SrTiO3 (amorphous), reaction Ti-O + HCl → Ti-Cl + H-O of one molecule with one Ti-O bond, single site picked for low TS energy, d(Ti–O) = 1.8 Å, attacked Ti coordination 5 O, leaving O coordination 2 Ti + 1 Sr, angles to the bond at that O = 95°, 143° | r2SCAN+rVV10 (remark: a learned potential made the glass) | calculated gap of the cell at Γ (before the molecule comes): 3.48 eV
Zr2Al2O7 (amorphous), reaction Zr-O + HCl → Zr-Cl + H-O of one molecule with one Zr-O bond, for cleavage of one typical Zr–O bond of length 2.32 Å, Zr center bound to 8 O, departing O bound to 2 Al and 2 Zr, angles at O of 95°, 97° and 107° to the bond | PBE0-D3(BJ) on r2SCAN+rVV10 geometries (remark: a learned potential made the glass) | calculated gap of the cell at Γ (before the molecule comes): 6.20 eV
GeS2 (amorphous), reaction S-S + HBr → S-Br + H-S of one molecule with one S-S bond, at one 2.06 Å bond picked for a low product, with the attacked S bonded to 1 S and 1 Ge, and the leaving S to 1 S and 1 Ge at an angle of 114° to the bond | r2SCAN+rVV10 (remark: a learned potential made the glass) | calculated gap of the cell at Γ (before the molecule comes): 1.48 eV | calculated gap of the cell at Γ (with the molecule beside it, before it reacts): 1.50 eV | calculated gap of the cell at Γ (at the transition state): 0.69 eV | calculated gap of the cell at Γ (in the product): 1.46 eV
amorphous La2Si2O7, reaction Si-O + HCl → Si-Cl + H-O of one molecule with one Si-O bond, at one 1.61 Å bond picked for a low transition state, with the attacked Si bonded to 4 O, and the leaving O to 1 Si and 2 La at angles of 99° and 109° to the bond | r2SCAN+rVV10 (remark: a learned potential made the glass) | calculated gap of the cell at Γ (before the molecule comes): 4.90 eV
GeSe (amorphous), reaction Ge-Ge + CH3OH → Ge-OCH3 + H-Ge of one molecule with one Ge-Ge bond, typical single bond, r = 2.6 Å, attacked Ge (3 Se, 1 Ge), leaving Ge (2 Se, 1 Ge, at 94° and 103° to the bond) | PBE0-D3(BJ) on r2SCAN+rVV10 geometries (remark: a learned potential made the glass; the attacked bond doesn't fully break) | calculated gap of the cell at Γ (at the transition state): 1.95 eV | calculated gap of the cell at Γ (in the product): 1.96 eV
ZrO2 (amorphous), reaction Zr-O + CH3OH → Zr-OCH3 + H-O of one molecule with one Zr-O bond, for one representative 2.13 Å Zr–O bond, attacked Zr coordinated by 6 O, leaving O by 3 Zr, at 110° and 143° to the breaking bond | r2SCAN+rVV10 (remark: a learned potential made the glass; the molecule splits at another bond first; the attacked bond doesn't fully break) | calculated gap of the cell at Γ (in the product): 3.99 eV
amorphous SiOₓ with x = 1.75 (modelled as Si40O70), reaction Si-Si + HCl → Si-Cl + H-Si of one molecule with one Si-Si bond, at one 2.34 Å bond picked as typical, with the attacked Si bonded to 3 O and 1 Si, and the leaving Si to 3 O and 1 Si at angles of 102°, 115° and 120° to the bond | PBE0-D3(BJ) on r2SCAN+rVV10 geometries (remark: the glass is a bond-switching model) | calculated gap of the cell at Γ (before the molecule comes): 6.54 eV | calculated gap of the cell at Γ (with the molecule beside it, before it reacts): 6.54 eV | calculated gap of the cell at Γ (in the product): 6.71 eV
ZnSnO3 (amorphous), reaction Zn-O + NH3 → Zn-NH2 + H-O of one molecule with one Zn-O bond, at one 1.96 Å bond picked for a low product, with the attacked Zn bonded to 4 O, and the leaving O to 3 Zn and 1 Sn at angles of 98°, 109° and 148° to the bond | r2SCAN+rVV10 (remark: a learned potential made the glass; the attacked bond doesn't fully break) | calculated gap of the cell at Γ (at the transition state): 1.16 eV | calculated gap of the cell at Γ (in the product): 1.15 eV
Ga2O3 (amorphous), reaction Ga-O + HBr → Ga-Br + H-O of one molecule with one Ga-O bond, for one 1.96 Å Ga–O bond chosen for its low-energy transition state, attacked Ga coordinated by 5 O, leaving O by 3 Ga, Ga–O–Ga angles 95° and 106° to that bond | r2SCAN+rVV10 (remark: a learned potential made the glass) | calculated gap of the cell at Γ (before the molecule comes): 2.40 eV
Si40C44H60 model of a-SiC:H at 42 at% H, reaction Si-C + CH3OH → Si-OCH3 + H-C of one molecule with one Si-C bond, reaction at Si having 1 Si–H and 3 Si–C bonds, cleaving a representative 1.86 Å bond to C that is 4-fold coordinated by Si at 95°, 104° and 109° to the cleaved bond | r2SCAN+rVV10 (remark: the glass is a bond-switching model) | calculated gap of the cell at Γ (before the molecule comes): 3.07 eV | calculated gap of the cell at Γ (with the molecule beside it, before it reacts): 3.07 eV | calculated gap of the cell at Γ (at the transition state): 3.04 eV | calculated gap of the cell at Γ (in the product): 3.05 eV
GeSe2 (amorphous), reaction Se-Se + HCl → Se-Cl + H-Se of one molecule with one Se-Se bond, at one 2.4 Å bond picked for a low transition state, with the attacked Se bonded to 1 Ge and 1 Se, and the leaving Se to 1 Ge and 1 Se at an angle of 94° to the bond | r2SCAN+rVV10 (remark: a learned potential made the glass) | calculated gap of the cell at Γ (before the molecule comes): 1.17 eV | calculated gap of the cell at Γ (with the molecule beside it, before it reacts): 1.15 eV | calculated gap of the cell at Γ (in the product): 1.19 eV
ZrSiO4 (amorphous), reaction Zr-O + NH3 → Zr-NH2 + H-O of one molecule with one Zr-O bond, for one representative 1.99 Å Zr–O bond, attacked Zr coordinated by 6 O, leaving O by 3 Zr, at 107° and 119° to the breaking bond | PBE0-D3(BJ) on r2SCAN+rVV10 geometries (remark: a learned potential made the glass) | calculated gap of the cell at Γ (before the molecule comes): 6.26 eV | calculated gap of the cell at Γ (with the molecule beside it, before it reacts): 5.86 eV
amorphous Si36O75H6 cell representing SiO2 with one OH per six silicon atoms, reaction Si-OH + HBr → Si-Br + H2O of one molecule with one Si-OH bond, one representative site: d(Si–O) = 1.61 Å, ∠Si–O–H = 121°, attacked Si neighbors 4 O, leaving O neighbors 1 H + 1 Si | PBE0-D3(BJ) on r2SCAN+rVV10 geometries (remark: the glass is a bond-switching model; the highest of 2 saddles; a higher saddle may lie on the way) | calculated gap of the cell at Γ (at the transition state): 6.83 eV
LaAlO3 (amorphous), reaction Al-O + CH3OH → Al-OCH3 + H-O of one molecule with one Al-O bond, single site picked for low TS energy, d(Al–O) = 1.72 Å, attacked Al coordination 4 O, leaving O coordination 1 Al + 2 La, angles to the bond at that O = 103°, 143° | r2SCAN+rVV10 (remark: a learned potential made the glass; the attacked bond doesn't fully break; a higher saddle may lie on the way) | calculated gap of the cell at Γ (at the transition state): 4.03 eV
B/P co-doped amorphous silica (3 B and 2 P per 14 Si, Si28B6P4O75 supercell), reaction P-O + HCl → P-Cl + H-O of one molecule with one P-O bond, single representative site, bond length 1.57 Å, bond angle 123° at the leaving O, nearest neighbors 4 O for the attacked P and 1 P and 1 Si for the leaving O | PBE0-D3(BJ) on r2SCAN+rVV10 geometries (remark: the glass is a bond-switching model) | calculated gap of the cell at Γ (before the molecule comes): 7.81 eV | calculated gap of the cell at Γ (with the molecule beside it, before it reacts): 7.26 eV | calculated gap of the cell at Γ (at the transition state): 6.18 eV | calculated gap of the cell at Γ (in the product): 7.79 eV
a-C:H network whose H atomic fraction is 36% (represented by C96H54), reaction C=C + HCl → C(Cl)-CH of one molecule with one C=C bond, at one 1.34 Å bond picked for a low transition state, with the attacked C bonded to 3 C, and the double bond's other C to 1 H and 2 C at angles of 119° and 126° to the bond | PBE0-D3(BJ) on r2SCAN+rVV10 geometries (remark: the glass is a bond-switching model) | calculated gap of the cell at Γ (before the molecule comes): 4.30 eV | calculated gap of the cell at Γ (with the molecule beside it, before it reacts): 4.22 eV | calculated gap of the cell at Γ (at the transition state): 2.03 eV | calculated gap of the cell at Γ (in the product): 4.32 eV
TiO2 (amorphous), reaction Ti-O + H2S → Ti-SH + H-O of one molecule with one Ti-O bond, single site chosen for a low-energy TS and product: bond length 2.08 Å, Ti under attack bound to 5 O, departing O bound to 2 Ti with a bond angle of 143° | PBE0-D3(BJ) on r2SCAN+rVV10 geometries (remark: a learned potential made the glass) | calculated gap of the cell at Γ (before the molecule comes): 4.97 eV | calculated gap of the cell at Γ (with the molecule beside it, before it reacts): 4.43 eV
Na2Si2O5 (amorphous), reaction Si-O + HF → Si-F + H-O of one molecule with one Si-O bond, for one 1.57 Å Si–O bond chosen for a low-energy transition state, attacked Si bonded to 4 O, leaving O bonded to 1 Si and 3 Na at 94°, 99° and 127° to that bond | PBE0-D3(BJ) on r2SCAN+rVV10 geometries (remark: a learned potential made the glass; the attacked bond doesn't fully break) | calculated gap of the cell at Γ (in the product): 6.01 eV
SiOCN glass (H atomic fraction 11%, model stoichiometry Si40O40N18C10H14), reaction Si-C + CH3OH → Si-OCH3 + H-C of one molecule with one Si-C bond, single site chosen for low TS energy, bond length: 1.91 Å, attacked Si coordination: 1 O + 3 C, leaving C coordination: 4 Si, angles to the bond at that C: 106°, 107°, 122° | PBE0-D3(BJ) on r2SCAN+rVV10 geometries (remark: the glass is a bond-switching model) | calculated gap of the cell at Γ (before the molecule comes): 6.67 eV | calculated gap of the cell at Γ (with the molecule beside it, before it reacts): 6.78 eV | calculated gap of the cell at Γ (at the transition state): 6.64 eV | calculated gap of the cell at Γ (in the product): 6.72 eV
FSG (SiOF) with 7 at.% F (modeled as Si36F8O68), reaction Si-O + H2S → Si-SH + H-O of one molecule with one Si-O bond, breaking one 1.63 Å bond, chosen for its low saddle-point energy, between an attacked Si with 4 O ligands and a leaving O linking 2 Si at an angle of 132° | PBE0-D3(BJ) on r2SCAN+rVV10 geometries (remark: the glass is a bond-switching model; the highest of 2 saddles) | calculated gap of the cell at Γ (at the transition state): 6.26 eV
Ta2O5 (amorphous), reaction Ta-O + CH3OH → Ta-OCH3 + H-O of one molecule with one Ta-O bond, for one representative 2.11 Å Ta–O bond, attacked Ta coordinated by 6 O, leaving O by 3 Ta, at 104° and 127° to the breaking bond | PBE0-D3(BJ) on r2SCAN+rVV10 geometries (remark: a learned potential made the glass) | calculated gap of the cell at Γ (before the molecule comes): 5.52 eV | calculated gap of the cell at Γ (with the molecule beside it, before it reacts): 5.43 eV
a-Si:H with 10 at.% H (H12Si108 model), reaction Si-H + CH3OH → Si-OCH3 + H2 of one molecule with one Si-H bond, for a typical Si–H bond of 1.5 Å, d(Si–H) = 1.50 Å and d(Si–Si) = 2.33, 2.35, 2.48 Å at the attacked Si, departing H coordinated to 1 Si | PBE0-D3(BJ) on r2SCAN+rVV10 geometries (remark: a learned potential made the glass; the highest of 2 saddles) | calculated gap of the cell at Γ (at the transition state): 1.81 eV
amorphous Al2SiO5, reaction Si-O + HCl → Si-Cl + H-O of one molecule with one Si-O bond, at one 1.57 Å bond picked for a low transition state, with the attacked Si bonded to 4 O, and the leaving O to 1 Si and 1 Al at an angle of 134° to the bond | PBE0-D3(BJ) on r2SCAN+rVV10 geometries (remark: a learned potential made the glass; the attacked bond doesn't fully break) | calculated gap of the cell at Γ (at the transition state): 5.95 eV | calculated gap of the cell at Γ (in the product): 6.54 eV
SiO2 (amorphous, densified), reaction Si-O + H2 → Si-H + H-O of one molecule with one Si-O bond, for one representative 1.63 Å Si–O bond, attacked Si coordinated by 4 O, leaving O by 2 Si, Si–O–Si angle 131° | PBE0-D3(BJ) on r2SCAN+rVV10 geometries (remark: the glass is a bond-switching model; a higher saddle may lie on the way) | calculated gap of the cell at Γ (at the transition state): 7.08 eV
TiSi2O6 (amorphous), reaction Si-O + NH3 → Si-NH2 + H-O of one molecule with one Si-O bond, single typical site, bond length 1.6 Å, target Si coordination: 4 O, leaving O coordination: 1 Si and 2 Ti, angles to the bond at O: 100°, 151° | PBE0-D3(BJ) on r2SCAN+rVV10 geometries (remark: a learned potential made the glass) | calculated gap of the cell at Γ (before the molecule comes): 5.79 eV | calculated gap of the cell at Γ (with the molecule beside it, before it reacts): 5.58 eV
Nb2O5 (amorphous), reaction Nb-O + H2S → Nb-SH + H-O of one molecule with one Nb-O bond, for one 1.83 Å Nb–O bond selected for low product energy, attacked Nb coordinated by 5 O, leaving O by 2 Nb, Nb–O–Nb angle 109° | r2SCAN+rVV10 (remark: a learned potential made the glass; the attacked bond doesn't fully break) | calculated gap of the cell at Γ (at the transition state): 3.03 eV | calculated gap of the cell at Γ (in the product): 2.59 eV
Zn2SiO4 (amorphous), reaction Si-O + HCl → Si-Cl + H-O of one molecule with one Si-O bond, single site picked for low TS energy, d(Si–O) = 1.63 Å, attacked Si coordination 4 O, leaving O coordination 1 Si + 2 Zn, angles to the bond at that O = 98°, 110° | r2SCAN+rVV10 (remark: a learned potential made the glass; the molecule splits at another bond first) | calculated gap of the cell at Γ (in the product): 2.74 eV